Formula & Symmetry & System & Method & Result & experimental value \\
\hline
Ti₂Zr₂Fe₄Ge₇ & Fmm2 & - & DFT-PBE & lattice constant a 5.101 Å; lattice constant b 18.77 Å; lattice constant c 18.76 Å & - \\
ordered In₀.₇₅Ga₀.₂₅P & R3m & +2% strain applied along the [0001] axis & DFT-PBE & lattice constant a 4.119 Å; lattice constant c 41.40 Å; density 4.407 g/cm³; mean distance to the nearest neighbour 2.513 Å; shortest distance from Ga to its first shell of neighbours 2.408 Å; longest distance from Ga to its first shell of neighbours 2.494 Å & - \\
MgGeN₂ & P3m1 & under biaxial strain of +1.6% in the (0001) plane & DFT-PBEsol & lattice constant a 3.260 Å; lattice constant c 5.327 Å; density 4.231 g/cm³; mean distance to the nearest neighbour 1.887 Å; shortest distance from Mg to its first shell of neighbours 2.004 Å; longest distance from Mg to its first shell of neighbours 2.149 Å & unstrained MgGeN2 (Pna21): density 4.41 g/cm³ (X-ray density, X-ray powder diffraction) \\
SnCdS₂ & P4mm & P = 1 GPa & rev-vdW-DF2 & lattice constant a 5.000 Å; lattice constant c 3.744 Å; density 5.239 g/cm³; mean distance to the nearest neighbour 2.642 Å & - \\
Co₃Fe & Cmmm & - & DFT-PBEsol & lattice constant a 4.953 Å; lattice constant b 6.975 Å; lattice constant c 2.481 Å; density 9.015 g/cm³; mean distance to the nearest neighbour 2.472 Å; shortest distance from Fe to its first shell of neighbours 2.472 Å & - \\
ordered Zr₀.₅Ti₀.₅O₂ & Cmmm & under biaxial strain of -1% in the (001) plane & DFT-PBEsol & lattice constant a 6.568 Å; lattice constant b 6.633 Å; lattice constant c 3.126 Å; density 4.952 g/cm³; mean distance to the nearest neighbour 1.977 Å; shortest distance from Ti to its first shell of neighbours 1.938 Å & unstrained Zr0.5Ti0.5O2 (orthorhombic, Pbcn): density 5.15 g/cm³ (theoretical density from unit cell) \\
Ni4GeSi3 & Pm & -1.2% biaxial strain in the (010) plane & DFT-PBE & lattice constant a 5.144 Å; lattice constant b 3.463 Å; lattice constant c 5.604 Å; density 6.515 g/cm³; mean distance to the nearest neighbour 2.297 Å; shortest distance from Ni to its first shell of neighbours 2.274 Å & - \\
Gd5V2B7 & Cmmm & - & PBE+U & lattice constant a 8.457 Å; lattice constant b 15.01 Å; lattice constant c 3.702 Å & - \\
Pb₃S₂Se & Immm & -0.75% strain applied along the [100] axis & DFT-PBEsol & lattice constant a 4.186 Å; lattice constant b 5.980 Å; lattice constant c 12.72 Å; density 7.975 g/cm³; mean distance to the nearest neighbour 2.952 Å; shortest distance from Pb to its first shell of neighbours 2.939 Å & - \\
maslovite (BiPtTe) & - & - & DFT-PBE & lattice constant a 6.768 Å; density 11.39 g/cm³; mean distance to the nearest neighbour 2.789 Å; shortest distance from Bi to its first shell of neighbours 2.828 Å; longest distance from Bi to its first shell of neighbours 3.020 Å & BiPtTe (maslovite, Pa-3): density 11.81 g/cm³ \\
Ir5Sn7 & I4mm & -1.5% uniaxial strain along [001] & DFT-PBE & lattice constant a 8.701 Å; lattice constant c 6.458 Å; density 12.17 g/cm³; mean distance to the nearest neighbour 2.670 Å; shortest distance from Sn to its first shell of neighbours 2.604 Å; longest distance from Sn to its first shell of neighbours 3.229 Å & - \\
WSSe & - & ultrathin sheet & DFT (r2SCAN) & lattice constant a 3.248 Å; mean distance to the nearest neighbour 2.455 Å; height between the outermost atoms 3.223 Å & - \\
MoW₂Si₆ & C222 & - & DFT-PBEsol & lattice constant a 4.576 Å; lattice constant b 7.934 Å; lattice constant c 6.593 Å; density 8.771 g/cm³; mean distance to the nearest neighbour 2.556 Å; shortest distance from W to its first shell of neighbours 2.571 Å & - \\
Co2PtNiGe8 & C2/m & -0.8% biaxial strain in the (001) plane & DFT (r2SCAN) & lattice constant a 13.32 Å; lattice constant b 4.004 Å; lattice constant c 7.053 Å; density 8.524 g/cm³; mean distance to the nearest neighbour 2.422 Å; shortest distance from Pt to its first shell of neighbours 2.557 Å & - \\
Cu₃BiS₃ & R3̄ & - & DFT-PBEsol & lattice constant a 6.670 Å; lattice constant c 19.68 Å; density 6.516 g/cm³; mean distance to the nearest neighbour 2.392 Å; shortest distance from Bi to its first shell of neighbours 2.831 Å; longest distance from Bi to its first shell of neighbours 2.832 Å & Cu3BiS3 (phase not stated): density 5.9 g/cm³ (synthetic, fused; specific gravity) \\
Mo₄WZrN₆ & P3m1 & P = 2 GPa & DFT-PBEsol & lattice constant a 2.858 Å; lattice constant c 17.13 Å; density 10.18 g/cm³; mean distance to the nearest neighbour 2.159 Å; shortest distance from Mo to its first shell of neighbours 2.135 Å; longest distance from Mo to its first shell of neighbours 2.196 Å & - \\